SiC (P63mc), interstitial N at the Si core of the basal 90° Shockley partial, 4H polytype, Burgers vector 1/3⟨1-100⟩, line along ⟨11-20⟩, glide plane (0001), core structure: glide set, with the double-period reconstruction, one defect per 12.3 Å of line
functional: DFT-r2SCAN
remark: this method missed its lab check in Si
E_b to the dislocation (E_b > 0 attractive), E_F at midgap, q_core = +1, q_bulk = 0: 3.20 eV
defect–dislocation interaction energy at defect charge q = +2, with attraction counted as positive: 4.03 eV
defect–dislocation interaction energy at defect charge q = +1, with attraction counted as positive: 3.93 eV
defect–dislocation interaction energy at defect charge q = 0, with attraction counted as positive: 2.89 eV
defect–dislocation interaction energy at defect charge q = -1, with attraction counted as positive: 2.99 eV